Relaxed structures from a DFT study of interstitial H near the interface of amorphous Al2O3 on monolayer MoS2

They can include metastable forms and reference structures, such as a clean host or a free molecule. Learned potentials proposed many of the starting structures, and made any amorphous part.

A periodic cell (Al60H9Mo16O94S32, charge +1), relaxed in r2SCAN+rVV10:
211
Lattice="12.6898 0 0 0 10.9897 0 0 0 19.6064" pbc="T T T"
S 3.581 1.644 1.501
S 6.751 1.641 1.499
S 9.919 1.64 1.511
S 1.982 4.383 1.53
S 5.161 4.384 1.501
S 8.333 4.387 1.499
S 11.514 4.387 1.501
S 0.408 7.135 1.486
S 3.589 7.125 1.495
S 6.749 7.131 1.506
S 9.91 7.143 1.498
S 2.009 9.877 1.514
S 5.17 9.876 1.503
S 8.333 9.88 1.504
S 11.477 9.884 1.521
S 0.376 1.657 1.581
Mo 11.505 6.226 3.044
Mo 0.392 8.964 3.046
Mo 1.998 0.733 3.064
Mo 5.166 0.723 3.057
Mo 8.33 0.722 3.063
Mo 11.493 0.72 3.086
Mo 0.398 3.493 3.102
Mo 3.58 3.471 3.07
Mo 6.748 3.47 3.062
Mo 9.922 3.481 3.062
Mo 1.999 6.223 3.055
Mo 5.165 6.21 3.064
Mo 8.334 6.215 3.059
Mo 3.595 8.95 3.059
Mo 6.755 8.965 3.065
Mo 9.91 8.966 3.074
S 0.403 1.643 4.641
S 3.589 1.633 4.611
S 6.746 1.639 4.621
S 9.908 1.652 4.622
S 2.002 4.406 4.635
S 5.167 4.38 4.627
S 8.334 4.385 4.623
S 11.492 4.423 4.612
S 0.405 7.131 4.602
S 3.583 7.126 4.622
S 6.751 7.13 4.622
S 9.922 7.131 4.615
S 1.991 9.868 4.575
S 5.168 9.883 4.62
S 8.329 9.885 4.632
S 11.503 9.874 4.627
H 0.39 8.755 6.609
H 2.132 10.468 6.579
H 8.305 6.889 6.767
H 9.199 2.066 7.142
H 3.26 2.265 7.272
O 2.281 2.541 7.304
O 11.347 3.525 7.327
O 2.28 10.718 7.508
O 0.445 8.788 7.577
O 11.596 6.58 7.697
O 8.48 6.838 7.719
O 10.384 9.155 7.681
O 12.351 0.607 7.813
O 4.748 1.993 7.772
O 9.557 1.659 7.938
O 6.616 4.522 8.011
O 1.046 5.322 8.037
O 3.803 4.765 8.087
Al 11.958 4.901 8.107
Al 1.383 1.22 8.184
Al 11.382 2.079 8.249
Al 10.157 7.535 8.194
Al 11.809 9.918 8.222
Al 0.737 7.092 8.286
O 2.67 7.633 8.284
Al 5.214 3.586 8.393
Al 2.141 3.977 8.435
O 4.676 9.848 8.47
Al 7.099 6.026 8.624
O 5.587 7.099 8.589
Al 2.884 9.405 8.593
Al 5.243 0.609 8.714
Al 3.902 6.402 8.737
O 6.885 1.067 9.148
O 0.523 2.713 9.077
Al 8.591 1.422 9.422
Al 5.649 8.657 9.432
O 2.386 1.08 9.643
O 11.573 4.876 9.858
O 10.085 7.256 9.912
O 10.961 1.962 10.018
O 0.246 7.374 9.959
O 12.055 9.912 9.969
O 2.574 3.736 10.136
O 9.421 0.069 10.199
O 5.222 3.368 10.189
O 2.23 9.644 10.233
O 7.581 6.208 10.323
O 6.981 9.319 10.289
O 4.893 0.538 10.508
O 3.656 6.166 10.496
Al 1.555 2.34 10.612
O 8.036 2.596 10.656
Al 11.276 0.297 10.844
Al 11.688 3.385 10.774
Al 11.528 6.473 10.767
Al 6.219 1.945 10.876
O 4.702 8.55 10.909
Al 0.622 8.877 10.913
Al 3.158 0.203 10.994
Al 3.953 4.439 11.089
Al 8.297 10.13 11.14
O 0.263 0.856 11.381
Al 8.927 7.195 11.352
Al 3.45 7.546 11.647
O 0.454 3.228 11.814
Al 6.819 5.636 11.8
Al 5.661 9.956 11.789
O 9.217 8.867 11.914
O 7.082 0.183 12.023
O 2.627 1.685 12.131
Al 8.807 3.155 12.11
O 10.505 3.614 12.084
O 10.249 6.293 12.123
O 1.788 7.944 12.123
O 12.578 5.721 12.226
O 5.294 4.974 12.264
O 12.085 8.435 12.293
O 3.931 10.362 12.437
O 10.685 10.86 12.517
O 5.88 2.293 12.636
O 2.859 4.385 12.622
O 7.68 4.347 12.714
O 7.725 6.826 12.753
Al 0.775 1.536 12.921
Al 0.996 4.437 13.076
Al 10.928 5.02 13.139
Al 0.493 7.177 13.127
Al 10.621 9.144 13.107
O 8.822 1.824 13.231
O 6.211 9.03 13.229
O 4.025 7.131 13.325
Al 3.21 2.718 13.615
Al 10.323 1.072 13.726
Al 7.082 1.262 13.652
Al 6.073 3.838 13.704
O 1.433 0.044 13.809
Al 3.169 10.827 13.898
Al 3.385 5.597 14.018
O 12.007 1.573 14.071
O 1.473 2.869 14.12
Al 8.076 5.777 14.14
O 1.564 5.887 14.125
Al 4.916 8.386 14.204
O 12.176 4.374 14.301
O 9.617 4.872 14.341
O 4.323 3.906 14.485
O 9.468 8.65 14.519
O 12.116 7.162 14.643
O 3.753 1.309 14.665
O 6.866 2.641 14.841
O 6.524 5.283 14.825
Al 7.486 9.155 14.799
O 11.717 9.746 14.846
O 6.951 10.921 14.835
O 3.651 9.487 14.95
Al 0.257 10.955 15.101
O 9.79 0.44 15.23
Al 12.584 2.849 15.382
O 6.026 8.257 15.543
Al 0.051 5.661 15.667
O 3.637 5.89 15.817
O 8.419 6.609 15.765
Al 10.082 7.165 15.806
Al 12.542 8.377 15.974
Al 9.899 4.378 16.056
Al 10.022 9.82 16.059
O 10.793 2.845 16.216
O 1.126 9.647 16.218
O 0.489 1.306 16.254
Al 4.411 4.354 16.264
Al 4.083 1.453 16.424
O 10.999 5.712 16.405
O 0.669 4.132 16.473
Al 2.868 9.538 16.528
O 8.247 9.644 16.469
Al 7.019 2.775 16.61
Al 7.071 5.533 16.629
O 0.967 7.016 16.616
Al 7.064 0.041 16.681
Al 9.854 1.421 16.694
O 3.345 3.027 16.816
O 8.328 4.159 16.8
O 10.915 8.381 16.776
O 5.736 1.338 16.908
O 5.897 4.105 17.068
Al 2.638 6.631 17.123
O 3.001 0.216 17.203
O 8.166 1.462 17.156
Al 5.56 8.098 17.233
O 3.627 8.159 17.349
O 10.588 0.024 17.488
Al 1.96 3.834 17.62
Al 1.348 0.796 17.682
O 6.296 6.662 17.721
O 5.942 9.81 17.722
H 11.35 10.888 18.086
O 2.622 5.297 18.208
H 5.435 10.25 18.414
O 1.506 2.372 18.553
O 0.35 10.841 18.723
H 0.508 9.92 18.933
H 0.996 2.376 19.386

A periodic cell (Al60H9Mo16O94S32, charge +1), relaxed in r2SCAN+rVV10:
211
Lattice="12.6898 0 0 0 10.9897 0 0 0 19.6064" pbc="T T T"
S 3.5 1.717 1.507
S 6.662 1.716 1.502
S 9.831 1.714 1.506
S 1.895 4.457 1.531
S 5.074 4.462 1.509
S 8.243 4.462 1.498
S 11.427 4.46 1.498
S 0.323 7.207 1.485
S 3.501 7.199 1.513
S 6.656 7.205 1.513
S 9.823 7.216 1.497
S 1.93 9.947 1.521
S 5.083 9.951 1.511
S 8.243 9.953 1.504
S 11.395 9.956 1.511
S 0.294 1.729 1.571
Mo 11.42 6.299 3.042
Mo 0.304 9.036 3.046
Mo 1.912 0.804 3.063
Mo 5.082 0.798 3.064
Mo 8.243 0.796 3.06
Mo 11.409 0.79 3.076
Mo 3.493 3.545 3.074
Mo 6.662 3.545 3.066
Mo 0.31 3.564 3.098
Mo 9.835 3.556 3.057
Mo 1.903 6.295 3.063
Mo 5.081 6.283 3.078
Mo 8.247 6.29 3.059
Mo 3.507 9.03 3.071
Mo 6.668 9.038 3.072
Mo 9.828 9.043 3.069
S 0.316 1.714 4.635
S 3.5 1.706 4.615
S 6.665 1.713 4.624
S 9.825 1.724 4.612
S 5.081 4.449 4.634
S 1.908 4.475 4.637
S 8.251 4.46 4.622
S 11.405 4.496 4.609
S 0.31 7.211 4.609
S 3.487 7.202 4.633
S 6.67 7.205 4.63
S 9.839 7.208 4.61
S 1.892 9.94 4.577
S 11.42 9.949 4.623
S 5.084 9.96 4.63
S 8.249 9.96 4.63
H 2.021 10.656 6.536
H 8.389 6.915 6.759
H 9.053 1.819 7.033
H 3.144 7.538 7.059
H 3.251 2.353 7.286
O 2.281 2.66 7.341
O 11.403 3.448 7.296
O 2.31 10.914 7.428
O 11.57 6.498 7.687
O 8.553 6.882 7.714
O 10.673 9.096 7.655
O 12.405 0.619 7.817
O 4.749 2.031 7.765
O 9.473 1.565 7.862
O 0.873 8.804 7.871
O 6.669 4.561 8.029
O 1.075 5.385 8.044
O 3.099 7.631 8.032
Al 11.25 1.97 8.139
O 3.894 4.786 8.085
Al 12.006 4.803 8.123
Al 1.377 1.34 8.206
Al 10.211 7.549 8.216
Al 12.099 9.857 8.217
Al 0.504 7.1 8.267
Al 5.289 3.583 8.402
O 4.6 9.898 8.442
Al 2.211 4.079 8.467
Al 2.627 9.45 8.461
Al 7.213 6.048 8.643
O 5.744 7.142 8.611
Al 5.205 0.622 8.696
Al 4.152 6.357 8.786
O 6.867 1.071 9.124
O 0.552 2.796 9.177
Al 8.582 1.38 9.415
Al 5.618 8.743 9.387
O 2.374 1.079 9.655
O 10.915 1.913 9.908
O 11.577 4.814 9.852
O 10.124 7.24 9.924
O 0.23 7.294 9.993
O 12.101 9.898 9.995
O 2.664 3.768 10.143
O 9.412 0.023 10.186
O 5.283 3.387 10.197
O 2.244 9.592 10.207
O 7.664 6.177 10.344
O 6.968 9.348 10.273
O 4.895 0.553 10.504
O 3.712 6.188 10.486
Al 1.649 2.388 10.641
O 8.057 2.561 10.648
Al 11.796 3.261 10.686
Al 11.261 0.271 10.814
Al 11.534 6.383 10.781
Al 6.237 1.925 10.879
O 4.718 8.556 10.889
Al 0.619 8.824 10.91
Al 3.173 0.157 10.962
Al 4.021 4.45 11.116
Al 8.298 10.103 11.15
O 0.192 0.931 11.374
Al 8.969 7.165 11.367
Al 3.472 7.573 11.648
O 0.527 3.249 11.823
Al 6.878 5.614 11.81
Al 5.678 9.942 11.777
O 9.23 8.841 11.915
O 7.09 0.179 12.021
O 10.586 3.513 12.041
O 2.652 1.672 12.125
Al 8.863 3.121 12.084
O 10.257 6.203 12.114
O 1.798 7.917 12.117
O 12.596 5.698 12.245
O 5.342 4.985 12.278
O 12.097 8.415 12.315
O 3.938 10.334 12.421
O 10.688 10.846 12.507
O 5.893 2.285 12.639
O 2.907 4.387 12.63
O 7.729 4.312 12.701
O 7.769 6.802 12.772
Al 0.786 1.545 12.909
Al 1.036 4.431 13.093
Al 10.969 4.926 13.114
Al 0.501 7.16 13.136
Al 10.641 9.141 13.109
O 8.844 1.804 13.223
O 6.239 9.018 13.213
O 4.046 7.132 13.32
Al 7.108 1.247 13.649
Al 3.247 2.703 13.618
Al 10.351 1.063 13.718
Al 6.114 3.82 13.711
O 1.449 0.033 13.781
Al 3.185 10.813 13.884
Al 3.42 5.595 14.022
O 12.037 1.556 14.081
O 1.515 2.857 14.126
Al 8.138 5.733 14.137
O 1.594 5.881 14.134
Al 4.951 8.38 14.197
O 12.216 4.347 14.311
O 9.662 4.794 14.329
O 4.362 3.891 14.489
O 9.497 8.641 14.516
O 3.78 1.288 14.661
O 12.134 7.146 14.663
O 6.898 2.618 14.843
O 6.579 5.256 14.823
Al 7.527 9.137 14.792
O 6.984 10.9 14.829
O 3.686 9.481 14.942
O 11.746 9.735 14.851
Al 0.284 10.949 15.086
O 9.821 0.428 15.226
Al 12.622 2.832 15.392
O 6.065 8.238 15.531
Al 0.084 5.644 15.676
O 3.679 5.879 15.816
O 8.489 6.568 15.751
Al 10.145 7.144 15.794
Al 12.579 8.369 15.98
Al 9.938 4.352 16.059
Al 10.055 9.805 16.058
O 10.836 2.824 16.233
O 1.165 9.636 16.204
O 0.533 1.29 16.251
Al 4.446 4.338 16.268
Al 4.115 1.433 16.419
O 11.038 5.684 16.41
O 0.709 4.117 16.482
Al 2.905 9.523 16.521
O 8.279 9.625 16.466
Al 7.053 2.754 16.611
Al 7.119 5.51 16.622
O 1.004 7.003 16.622
Al 7.098 0.021 16.676
Al 9.885 1.403 16.694
O 3.381 3.007 16.817
O 8.366 4.132 16.804
O 10.951 8.367 16.779
O 5.767 1.317 16.905
O 5.934 4.089 17.068
Al 2.676 6.617 17.122
O 3.038 0.197 17.208
O 8.196 1.441 17.158
Al 5.604 8.079 17.223
O 3.668 8.145 17.341
O 10.613 0.004 17.49
Al 2 3.815 17.624
Al 1.384 0.778 17.681
O 6.35 6.648 17.709
O 5.978 9.791 17.719
H 11.386 10.872 18.075
O 2.673 5.279 18.204
H 5.451 10.235 18.394
O 1.541 2.354 18.559
O 0.363 10.832 18.709
H 0.525 9.919 18.948
H 0.995 2.366 19.367

A periodic cell (Al60H9Mo16O94S32, charge +1), relaxed in r2SCAN+rVV10:
211
Lattice="12.6898 0 0 0 10.9897 0 0 0 19.6064" pbc="T T T"
S 3.473 1.708 1.493
S 6.634 1.705 1.483
S 9.804 1.704 1.488
S 1.868 4.45 1.515
S 5.044 4.452 1.487
S 8.216 4.454 1.478
S 11.4 4.452 1.48
S 0.295 7.2 1.468
S 3.473 7.194 1.489
S 6.631 7.199 1.493
S 9.797 7.208 1.479
S 1.902 9.935 1.512
S 5.054 9.939 1.496
S 8.215 9.943 1.487
S 11.367 9.947 1.494
S 0.265 1.721 1.553
Mo 1.882 0.797 3.046
Mo 5.056 0.787 3.047
Mo 8.215 0.787 3.042
Mo 6.634 3.537 3.045
Mo 9.807 3.548 3.038
Mo 1.879 6.29 3.044
Mo 8.219 6.281 3.039
Mo 11.394 6.29 3.025
Mo 0.271 9.025 3.033
Mo 11.381 0.781 3.059
Mo 3.465 3.539 3.058
Mo 0.282 3.557 3.081
Mo 5.051 6.276 3.054
Mo 3.482 9.014 3.059
Mo 6.641 9.029 3.056
Mo 9.8 9.034 3.053
S 0.286 1.707 4.618
S 3.473 1.697 4.595
S 6.638 1.707 4.605
S 9.797 1.716 4.594
S 5.055 4.446 4.613
S 1.881 4.471 4.62
S 8.222 4.452 4.602
S 11.376 4.487 4.592
S 0.285 7.2 4.592
S 3.466 7.187 4.615
S 6.641 7.193 4.61
S 9.811 7.198 4.593
S 1.858 9.931 4.56
S 5.057 9.949 4.615
S 11.389 9.94 4.609
S 8.222 9.951 4.614
H 2.025 10.541 6.427
H 8.431 6.89 6.759
H 3.249 0.363 7.034
H 9.014 1.812 7.013
H 3.229 2.364 7.331
O 11.452 3.507 7.317
O 2.41 10.907 7.284
O 2.252 2.643 7.361
O 11.714 6.603 7.683
O 8.582 6.857 7.716
O 10.633 9.147 7.653
O 12.402 0.656 7.817
O 9.457 1.61 7.843
O 4.711 1.96 7.783
O 0.881 8.965 7.871
O 6.673 4.526 8.021
Al 11.217 2.02 8.118
O 3.903 4.754 8.099
Al 12.047 4.903 8.11
O 1.119 5.354 8.06
Al 10.281 7.558 8.192
Al 12.065 9.877 8.236
Al 1.28 1.425 8.28
Al 0.823 7.156 8.291
O 2.791 7.536 8.333
Al 5.288 3.557 8.407
O 4.547 9.882 8.449
Al 2.24 4.079 8.489
Al 2.624 9.307 8.549
Al 7.181 6.043 8.612
O 5.672 7.12 8.58
Al 5.247 0.59 8.749
Al 4.03 6.376 8.771
O 6.89 1.076 9.13
O 0.539 2.804 9.239
Al 8.608 1.41 9.421
Al 5.58 8.698 9.388
O 2.368 1.074 9.621
O 11.607 4.844 9.841
O 10.892 1.938 9.888
O 10.155 7.244 9.901
O 0.286 7.334 9.988
O 12.079 9.915 10.011
O 9.409 0.034 10.182
O 5.298 3.345 10.197
O 2.691 3.739 10.157
O 6.934 9.357 10.236
O 7.65 6.186 10.316
O 2.214 9.654 10.261
O 4.897 0.534 10.518
O 3.767 6.135 10.526
Al 1.664 2.386 10.671
O 8.067 2.571 10.656
Al 11.82 3.28 10.662
Al 11.247 0.289 10.816
Al 11.58 6.413 10.755
Al 6.264 1.913 10.904
O 4.692 8.553 10.896
Al 0.623 8.848 10.929
Al 3.161 0.153 10.969
Al 4.054 4.426 11.126
Al 8.278 10.097 11.11
Al 8.988 7.153 11.329
O 0.181 0.951 11.373
Al 3.482 7.522 11.655
O 0.538 3.257 11.835
Al 6.894 5.606 11.796
Al 5.663 9.944 11.773
O 9.22 8.839 11.872
O 7.089 0.185 11.997
O 10.608 3.528 12.024
O 2.654 1.661 12.118
Al 8.89 3.128 12.085
O 10.289 6.224 12.097
O 1.82 7.918 12.135
O 12.623 5.709 12.244
O 5.375 4.951 12.29
O 12.109 8.424 12.322
O 3.946 10.346 12.432
O 10.691 10.841 12.508
O 2.929 4.369 12.644
O 5.904 2.278 12.653
O 7.756 4.314 12.699
O 7.791 6.797 12.748
Al 0.781 1.547 12.916
Al 1.053 4.434 13.098
Al 10.995 4.94 13.095
Al 0.519 7.166 13.141
Al 10.618 9.128 13.066
O 8.862 1.801 13.214
O 6.248 9.018 13.198
O 4.071 7.111 13.331
Al 7.127 1.247 13.65
Al 3.259 2.699 13.628
Al 10.361 1.055 13.723
Al 6.134 3.82 13.714
O 1.452 0.031 13.779
Al 3.188 10.804 13.893
Al 3.438 5.582 14.038
O 12.042 1.556 14.087
O 1.526 2.849 14.13
Al 8.159 5.735 14.121
O 1.613 5.876 14.146
Al 4.966 8.377 14.191
O 12.233 4.351 14.307
O 9.689 4.806 14.316
O 4.382 3.882 14.505
O 9.51 8.648 14.492
O 3.783 1.281 14.667
O 12.154 7.152 14.667
O 6.928 2.619 14.843
O 6.603 5.258 14.819
Al 7.549 9.135 14.786
O 7.002 10.897 14.82
O 3.698 9.472 14.945
O 11.756 9.747 14.889
Al 0.3 10.951 15.098
O 9.824 0.434 15.23
Al 12.636 2.835 15.393
O 6.084 8.238 15.522
Al 0.107 5.646 15.674
O 8.511 6.573 15.736
O 3.696 5.87 15.832
Al 10.17 7.137 15.786
Al 9.961 4.353 16.045
Al 12.593 8.375 15.989
Al 10.081 9.807 16.05
O 10.854 2.824 16.233
O 1.187 9.638 16.217
O 0.554 1.294 16.253
Al 4.467 4.331 16.28
Al 4.132 1.43 16.423
O 11.06 5.681 16.407
O 0.728 4.118 16.482
Al 2.927 9.518 16.529
O 8.301 9.622 16.457
Al 7.076 2.754 16.611
Al 7.145 5.511 16.612
O 1.023 7.006 16.628
Al 7.12 0.019 16.67
Al 9.901 1.405 16.697
O 3.401 3.003 16.833
O 8.391 4.134 16.794
O 10.959 8.36 16.781
O 5.787 1.314 16.897
O 5.96 4.09 17.07
Al 2.693 6.614 17.132
O 3.059 0.193 17.217
O 8.213 1.44 17.164
Al 5.628 8.077 17.216
O 3.691 8.14 17.347
O 10.63 0.007 17.491
Al 2.014 3.814 17.628
Al 1.402 0.774 17.682
O 6.378 6.649 17.702
O 6 9.789 17.713
H 11.403 10.878 18.075
O 2.681 5.277 18.217
H 5.468 10.235 18.383
O 1.552 2.351 18.561
O 0.378 10.832 18.714
H 0.523 9.907 18.914
H 0.987 2.367 19.357

A periodic cell (Al60H9Mo16O94S32, charge +1), relaxed in r2SCAN+rVV10:
211
Lattice="12.6898 0 0 0 10.9897 0 0 0 19.6064" pbc="T T T"
S 3.483 1.717 1.489
S 6.642 1.717 1.479
S 9.814 1.715 1.483
S 1.879 4.459 1.512
S 5.053 4.462 1.484
S 8.223 4.463 1.471
S 11.411 4.46 1.474
S 0.309 7.212 1.467
S 3.481 7.202 1.487
S 6.637 7.209 1.487
S 9.805 7.22 1.469
S 1.914 9.947 1.507
S 5.062 9.951 1.491
S 8.225 9.957 1.479
S 11.382 9.961 1.49
S 0.279 1.729 1.552
Mo 1.896 0.804 3.047
Mo 5.064 0.798 3.044
Mo 8.224 0.799 3.036
Mo 6.644 3.547 3.041
Mo 9.814 3.558 3.032
Mo 1.89 6.296 3.043
Mo 8.226 6.29 3.031
Mo 11.401 6.301 3.013
Mo 0.286 9.041 3.031
Mo 6.65 9.04 3.047
Mo 9.811 9.049 3.042
Mo 11.391 0.794 3.056
Mo 3.475 3.545 3.054
Mo 0.294 3.565 3.077
Mo 5.06 6.286 3.051
Mo 3.489 9.026 3.054
S 0.299 1.716 4.617
S 3.485 1.708 4.597
S 6.647 1.717 4.602
S 9.804 1.729 4.589
S 1.892 4.476 4.618
S 5.064 4.454 4.611
S 8.23 4.464 4.596
S 11.385 4.494 4.582
S 0.293 7.212 4.586
S 3.476 7.198 4.613
S 6.652 7.205 4.604
S 9.813 7.213 4.578
S 1.878 9.942 4.566
S 5.067 9.958 4.609
S 8.231 9.963 4.605
S 11.4 9.955 4.602
H 11.444 6.503 6.578
H 2.041 10.632 6.568
H 8.216 7.18 6.819
H 9.074 1.816 7.021
H 3.26 2.367 7.273
O 2.289 2.668 7.331
O 11.471 3.433 7.29
O 2.354 10.919 7.442
O 11.285 6.334 7.519
O 10.701 9.067 7.615
O 8.446 7.028 7.748
O 12.43 0.608 7.837
O 4.76 2.051 7.769
O 9.492 1.573 7.854
O 0.892 8.841 7.857
O 6.671 4.581 8.037
O 1.075 5.418 8.038
Al 11.271 1.957 8.129
O 3.887 4.804 8.107
Al 12.06 4.781 8.144
Al 1.407 1.333 8.205
Al 10.132 7.592 8.232
Al 12.125 9.822 8.218
Al 5.287 3.608 8.409
Al 1.15 7.179 8.448
O 2.913 7.604 8.403
Al 2.223 4.072 8.473
Al 2.686 9.446 8.491
O 4.606 9.902 8.454
O 5.701 7.16 8.617
Al 5.209 0.636 8.695
Al 7.165 6.081 8.655
Al 4.104 6.392 8.817
O 6.88 1.067 9.112
O 0.583 2.841 9.174
Al 8.588 1.383 9.402
Al 5.608 8.749 9.405
O 2.415 1.132 9.653
O 11.608 4.853 9.846
O 10.945 1.927 9.9
O 10.164 7.23 9.912
O 0.295 7.311 9.977
O 12.087 9.884 9.997
O 9.425 0.03 10.175
O 5.301 3.389 10.206
O 2.676 3.803 10.16
O 2.229 9.681 10.239
O 7.67 6.189 10.347
O 6.979 9.344 10.272
O 4.912 0.568 10.504
Al 1.674 2.416 10.644
O 8.072 2.56 10.641
O 3.795 6.156 10.555
Al 11.816 3.283 10.678
Al 11.278 0.278 10.804
Al 11.592 6.418 10.786
Al 6.251 1.926 10.88
O 4.722 8.577 10.915
Al 0.648 8.868 10.923
Al 3.185 0.184 10.972
Al 4.056 4.441 11.14
Al 8.312 10.103 11.139
O 0.211 0.927 11.366
Al 8.99 7.158 11.368
Al 3.511 7.552 11.668
O 0.538 3.253 11.826
Al 6.897 5.61 11.819
Al 5.693 9.948 11.794
O 9.254 8.838 11.893
O 7.114 0.174 12.023
O 10.602 3.536 12.023
O 2.664 1.686 12.131
Al 8.884 3.121 12.073
O 10.3 6.225 12.111
O 1.834 7.925 12.116
O 12.637 5.707 12.238
O 5.376 4.962 12.317
O 12.123 8.408 12.302
O 3.974 10.372 12.436
O 10.706 10.841 12.498
O 5.922 2.28 12.645
O 7.762 4.312 12.702
O 2.933 4.375 12.651
O 7.798 6.799 12.774
Al 0.805 1.543 12.901
Al 1.061 4.432 13.096
Al 10.993 4.937 13.108
Al 0.541 7.164 13.136
Al 10.66 9.135 13.096
O 8.873 1.804 13.214
O 6.263 9.014 13.223
O 4.075 7.125 13.344
Al 7.137 1.246 13.649
Al 3.263 2.703 13.635
Al 10.373 1.056 13.713
Al 6.139 3.815 13.72
O 1.469 0.031 13.775
Al 3.206 10.814 13.896
Al 3.45 5.585 14.039
O 12.056 1.555 14.074
O 1.527 2.855 14.131
Al 8.161 5.731 14.143
O 1.623 5.881 14.14
Al 4.974 8.38 14.211
O 12.239 4.354 14.303
O 9.691 4.806 14.328
O 4.387 3.881 14.511
O 9.52 8.639 14.507
O 3.79 1.289 14.678
O 12.169 7.152 14.656
O 6.933 2.616 14.847
O 6.606 5.252 14.833
Al 7.548 9.137 14.793
O 11.768 9.737 14.845
O 7.007 10.901 14.831
O 3.707 9.48 14.951
Al 0.306 10.95 15.082
O 9.839 0.429 15.221
Al 12.646 2.833 15.385
O 6.089 8.239 15.542
Al 0.112 5.648 15.671
O 3.702 5.871 15.834
O 8.511 6.57 15.757
Al 10.165 7.145 15.795
Al 12.604 8.371 15.977
Al 9.966 4.355 16.056
Al 10.08 9.807 16.052
O 0.554 1.29 16.245
O 10.861 2.825 16.227
O 1.188 9.639 16.203
Al 4.472 4.332 16.285
Al 4.136 1.432 16.434
O 11.066 5.689 16.405
O 0.732 4.12 16.477
Al 2.926 9.522 16.53
O 8.306 9.623 16.464
Al 7.081 2.752 16.615
Al 7.146 5.508 16.629
O 1.029 7.007 16.623
Al 7.123 0.02 16.678
Al 9.909 1.405 16.688
O 3.404 3.006 16.84
O 8.396 4.132 16.805
O 10.975 8.369 16.774
O 5.792 1.315 16.907
O 5.964 4.085 17.078
Al 2.697 6.616 17.133
O 3.056 0.195 17.219
O 8.222 1.439 17.16
Al 5.629 8.078 17.233
O 3.691 8.144 17.35
O 10.639 0.006 17.481
Al 2.015 3.817 17.629
Al 1.399 0.778 17.678
O 6.374 6.645 17.716
O 6.007 9.789 17.727
H 11.411 10.872 18.068
O 2.681 5.28 18.218
H 5.487 10.232 18.408
O 1.545 2.354 18.556
O 0.373 10.831 18.701
H 0.534 9.917 18.938
H 0.984 2.367 19.356
